DFT results

With DFT-HSE06, we obtain for N₂SiSr (I4̄2d) a density ρ of 4.561 g/cm³, an average distance from each atom to its closest neighbor of 1.965 Å, a lattice parameter a of 5.402 Å, a unit cell dimension c of 7.172 Å and an average nearest-neighbor distance at the 4-coordinate Sr site of 2.602 Å.